First-principles data

r2SCAN gives a film, in (100) orientation, of Rh₃Pt₇ (~14 Å slab cut parallel to {110} of the cubic parent structure, with Ru occupying the outermost Pt sites) a density of electronic states g(E) within roughly 0.2 eV on either side of the Fermi level of 1.366 states/eV per atom, a spin polarization ratio near the Fermi energy of 13.49 % and a largest on-site spin moment of 2.018 Bohr magnetons.
PBEsol gives HfZr2Ti3Sn3 (Amm2) a V/N of 20.2 Å³ per atom.
HISS gives the (101̄0) surface plane of La₃AuGa₃Ge₂ (No. 189) (t_film = 18.9 Å) a calculated electronic band gap of 0.00 eV.
r2SCAN+rVV10 predicts that Co substituting for Mn (CoMn) (site 2 of 3) in Mn₄CrO₈ (No. 12) (substituted fraction x = 1/8) (remark: not the ground state) has a density of electronic states g(E) within roughly 0.4 eV on either side of the Fermi level of 0.127 states/eV per atom, a spin polarization ratio near the Fermi energy of -6.37 %, a total spin magnetic moment of the cell of 33.6 Bohr magnetons and a largest on-site spin moment of 4.131 Bohr magnetons.
PET-OMAD-S (machine-learned potential) gives a neutral Sc monovacancy (VSc) in ScHfZr₂N₄ (No. 10) (32-atom supercell, elemental reference states) a formation energy E_f of 4.23 eV.
MS0 predicts that HfZr₂CN₂ (No. 139) has a density of electronic states g(E) within roughly 0.2 eV on either side of the Fermi level of 0.250 states/eV per atom.
HSE06 gives a neutral Sr monovacancy (VSr) (site 1 of 2) in Sr₄HfCoO₈ (No. 65) (28-atom supercell, elemental reference states) a formation energy E_f of 8.68 eV.
Experimentally, undoped Mg2SiO4 (forsterite, Pnma) has a band gap of 8.8 eV. HSE06 predicts that Se substituting for Si in wadsleyite (Mg2SiO4) (Imma) (1 in 4) has a calculated largest energy gap near the Fermi level of 5.258 eV and a calculated HOMO-LUMO energy gap ΔEHL of 5.258 eV.
PBEsol predicts that Mg₆Cd₂Zn₄Te₉S₃ (No. 6) has a calculated electronic band gap of 0.31 eV.
r2SCAN+SOC predicts that the (112̄0) surface plane of FrZnAs (No. 187) (t_film = 6.4 Å) has a valence band maximum below the vacuum level of 3.40 eV.
MS0 gives W substituting for Ti (WTi) in tialite (aluminum titanate) (substituted fraction x = 1/6) (remark: doubtful: it includes the strain energy of another functional's geometry) an energy of substitution of 5.88 eV.
HSE06 gives InCoSb (No. 216) a density of electronic states g(E) within roughly 0.4 eV on either side of the Fermi level of 0.453 states/eV per atom.